Calculated properties

Calculations on monoclinic BeY₆I₁₂ (Pm, No. 6) with r2SCAN (remark: the magnetic order is undecided) yield a magnetization M of 0.21 Bohr magnetons per atom.

With r2SCAN, we obtain for Cu4Ni3MoO8 (R-3m) (remark: the magnetic order is undecided) a magnetization M of 0.38 Bohr magnetons per atom.